Calculated properties

We ran revPBE on a (010) slab of ordered GeS$_{0.5}$Te$_{0.5}$ [Cm, no. 8] (6.0 Å film) (remark: doubtful: it includes the strain energy of another functional's geometry) and found that its surface energy γ is 0.22 J m⁻².
We ran PET-OMAD-S (machine-learned potential) on the (100) surface of YSc2InN4 [I-4m2] (11.6 Å film) and found that its surface energy γ is 1.04 J m⁻².
We ran PBE on the (111) surface of W [Im-3m] (6.4 Å film) and found that its surface energy γ is 3.69 J m⁻². In the lab, W (Im-3m) shows a mean surface energy of 2.9 J/m² (crystal-vapour).
When a (0001) slab of alpha-Mg (12.8 Å film) is calculated with LDA (remark: doubtful: it includes the strain energy of another functional's geometry), the surface energy γ is 0.63 J m⁻². When Mg (P63/mmc) is measured, the mean surface energy is 0.79 J/m².